Calculated properties

| formula | space group | system | lab value | method | result |
|---|---|---|---|---|---|
| kesterite-type ZnCu2GeTe4 | - | +1% biaxial strain in the (110) plane, other dimensions held | - | HSE06 | calculated min. direct gap 0.795 eV; strain-induced change in total energy 2.033 meV per atom; ⟨σ_∥⟩ (tension positive) 1.161 GPa |
| tetragonal BeK2GeTe4 | I-4 | - | - | LDA | mean atomic volume 31 Å³ per atom |
| orthorhombic manganese(II) oxide | Cmc21 | - | MnO (rock-salt, Fm-3m): ordered moment = 4.7 μB (for Mn) | LDA+U | maximum site-projected spin moment 4.455 μB |
| NbTa3 | Immm | at 8 GPa | - | HSE06 | DOS near E_F (about ±0.2 eV) 1.006 states/eV per atom; Fermi-surface average of v_F 5.239 10⁵ m/s |